non-polar orthorhombic (Pbcn) HfO2 with In on 18.8% of the cation sites and compensating vacancies on 4.69% of the O sites, stress-free, one quasi-random Hf26In6O61 cell / r2SCAN+rVV10 / ECN(In): 5.1 / d_mean(In), bond length: 2.115 angstrom / ECN(Hf): 5.7 / d_mean(Hf), bond length: 2.076 angstrom / ECN(O): 2.9 / d_mean(O), bond length: 2.083 angstrom
fluorine substituting for oxygen in amorphous indium gallium zinc oxide (In:Ga:Zn = 3:2:1), at an O site originally bonded to Ga at 1.98 Å, Ga at 2.11 Å, In at 2.12 Å, In at 2.19 Å, Fermi level at the conduction band minimum, against ½F2 and ½O2 / HSE06 (relaxed in HSE06) (remark: a learned potential made the glass; not checked against measurements; one site in one model) / formation energy of the defect in the +1 charge state: -0.83 eV
polar Pca2₁ phase of HfO2 with 3.12 cat.% Te, stress-free, one quasi-random Hf31TeO64 cell, uniform polarization reversal through the tetragonal structure / DFT-LDA (remark: not checked against measurements) / ferroelectric switching barrier: 82.5 meV per formula unit / total energy change on polarization reversal with the dopant configuration frozen: 0.1 meV per formula unit / Ps along c (ΔP/2): 54.8 μC/cm²
the reaction Ir(PF3)3* → Ir(PF3)2* + PF3* on Si-terminated IrSi(011) (axes b < a < c) / r2SCAN+rVV10//rev-vdW-DF2 (remark: the same calculation in rev-vdW-DF2 missed its lab check; the saddle has no imaginary mode on a rigid slab) / activation barrier relative to the adsorbed reactant: 0.88 eV
single gas-phase pair of neutral W and Tl atoms, lowest electronic state found, relative to the separate atoms / scalar-relativistic r2SCAN (remark: not checked against measurements; lacks spin-orbit coupling, which matters here) / pair interaction energy at an interatomic distance of 2 Å: 4.431 eV / pair interaction energy at an interatomic distance of 2.2 Å: 1.048 eV / pair interaction energy at an interatomic distance of 2.4 Å: -0.608 eV / pair interaction energy at an interatomic distance of 2.6 Å: -1.337 eV
fragmentation of adsorbed SiH3SiH2SiH2 into SiH3SiH2 and SiH2 adspecies on Si-terminated t-MoSi2(112) / harmonic transition-state theory on optB88-vdW//rev-vdW-DF2 (remark: the same calculation in rev-vdW-DF2 missed its lab check on barriers) / lg(k_fwd/s⁻¹) at 200 °C: 5.6 / lg(k_fwd/s⁻¹) at 300 °C: 6.8 / lg(k_fwd/s⁻¹) at 400 °C: 7.7 / log10 of the site-normalized backward rate constant in s⁻¹ at unit coverages, 300 °C: 3.1
[Hg(NO3)(H2O)5]+ (solvent: water), octahedral, singlet, ligand bound by 1 O; ligand, in any protonation state: nitrate / B3LYP-D4/C-PCM with no outer waters / r(O–H) for the most positive H: 0.972 angstrom / E_ZPE: 358.2 kJ mol⁻¹ / number of atoms coordinated to Hg: 6
bond-breaking step RuO3* → RuO2* + oxygen adatom on ruthenium (0001) with a preadsorbed CO density of 7.9 nm⁻², 1.02 nm² cell / rev-vdW-DF2 (remark: this method puts whole depositions too far uphill) / reaction energy for separately adsorbed reactants and products: -0.95 eV
ferroelectric LN (R3c), ruthenium interstitial / r2SCAN with HSE06 band edges (remark: a lower state may be missing; less sure for a partly filled d or f shell; an unsure finite-size correction; the host's gap is unsure; the guest may have taken a host atom's site) / (5+/4+) CTL above the VBM: 2.15 eV / (5+/4+) CTL below the CBM: 2.88 eV
gas-phase dissociative electron attachment e⁻ + ZrEtCl3 → ZrCl3 + C2H5⁻ / B2GP-PLYP-D3(BJ)//ωB97X-D3(BJ) (remark: not checked against measurements) / thermodynamic threshold energy at 0 K: 3.19 eV
aqueous Si-Si bond breaking by H2O with the aid of 1,2-diaminoethane for silicon modeled as a Si(SiH3)F2-SiH3 cluster, 3 further explicit waters, etchant at 1 mol/L, associative path / PBE0-D3(BJ)/SMD//B3LYP-D4 (remark: this method missed its lab check) / ΔG(TS4) vs. separated reactants (H transfer, 25 °C): -11.0 kJ mol⁻¹ / product-complex free energy at 25 °C, referenced to the free reactants: -121.3 kJ mol⁻¹
the gas-phase dissociative ionization e⁻ + RhH(CO)2 → Rh(CO)2⁺ + H + 2 e⁻ / ωB97M-V//ωB97X-D3(BJ) (remark: not checked against measurements; a ground state's spin is unsure) / thermodynamic threshold energy at 0 K: 10.58 eV